Sn2SeTe, sheet by rMS-RPBEl -> ionization potential 3.87 eV
CrOCl, free-standing 2D crystal, εyy = +1%, other strain components zero, y in-plane and ⊥ shortest lattice vector by HSE -> ionization potential 7.74 eV
Sn3S4Se2, free-standing 2D crystal by GGA-PBEsol -> ionization potential 6.15 eV
ScSbSe3, free-standing 2D crystal, in-plane strain: +0.8%, biaxial by LDA (remark: doubtful) -> ionization potential 6.49 eV
InSiTe3, free-standing 2D crystal by HSE -> ionization potential 5.71 eV
Ga4TeSeS2, free-standing 2D crystal, uniaxial strain εxx = -1.5%, x ∥ shortest lattice vector by MS2 (remark: doubtful) -> ionization potential 5.46 eV
ordered GeS0.5Se0.5, free-standing 2D crystal by LDA -> ionization potential 4.48 eV
SbTeCl, free-standing 2D crystal by r²SCAN (remark: doubtful) -> ionization potential 5.71 eV
W2S2SeTe, free-standing 2D crystal by WC+SOC (remark: doubtful) -> ionization potential 5.26 eV
HfO2, free-standing 2D crystal by HSE06@PBE -> ionization potential 9.11 eV
GeSc2Se4, sheet by HSE12s (remark: doubtful) -> ionization potential 5.31 eV
Tl3Ga3Se4Te2, free-standing 2D crystal by PBEsol+D3(BJ) (remark: doubtful) -> ionization potential 4.98 eV
ordered SnSe0.75Te0.25, free-standing 2D crystal by HSEsol -> ionization potential 4.28 eV
HfSn2Se6, free-standing 2D crystal, at the lattice parameters of HfSn2S6 by GGA-PBEsol -> ionization potential 5.43 eV
InTe, free-standing 2D crystal by r²SCAN -> ionization potential 5.65 eV
GaB3N2P2, free-standing 2D crystal, uniaxial ΔL/L0 = +2% along the in-plane direction orthogonal to a shortest lattice vector by HSEsol (remark: doubtful) -> ionization potential 5.76 eV
BiSbS3, sheet by LDA -> ionization potential 6.12 eV
ordered GeS1.5Se0.5, free-standing 2D crystal, at the lattice parameters of Sn2S3Se by r²SCAN -> ionization potential 6.83 eV
WMoS3Se, free-standing 2D crystal by HSE (remark: doubtful) -> ionization potential 6.28 eV
WMoO6, sheet, +1.6% biaxial strain in its plane by LDA+SOC (remark: doubtful) -> ionization potential 8.56 eV
SnGeS3, free-standing 2D crystal by LDA -> ionization potential 5.75 eV
NpSeO5, sheet by PBEsol+U+D3(BJ) -> ionization potential 7.34 eV
Ge2Bi2S5, free-standing 2D crystal by LDA -> ionization potential 6.02 eV
TiSn2Se6, free-standing 2D crystal by GGA-PBEsol -> ionization potential 5.67 eV
CdBr2, free-standing 2D crystal, uniaxial ΔL/L0 = +2% along the in-plane direction orthogonal to a shortest lattice vector by r²SCAN -> ionization potential 7.63 eV
GeSb2Te4, sheet, -2% uniaxial strain along a shortest lattice vector by HSE06@PBE (remark: doubtful) -> ionization potential 5.04 eV
SnSe, free-standing 2D crystal by GGA-PBEsol -> ionization potential 4.17 eV
ScGeBiTe4, sheet, +0.75% biaxial strain in its plane by WC (remark: doubtful) -> ionization potential 5.79 eV
PbI2, free-standing 2D crystal, in-plane strain: -0.5%, biaxial by rSCAN -> ionization potential 6.70 eV
BiOBr, sheet by r²SCAN -> ionization potential 7.60 eV
WSSe, free-standing 2D crystal by HSE06@PBE (remark: doubtful) -> ionization potential 5.97 eV
ordered GeSe0.5Te0.5, free-standing 2D crystal, in-plane strain: -0.75%, biaxial by HSE -> ionization potential 4.46 eV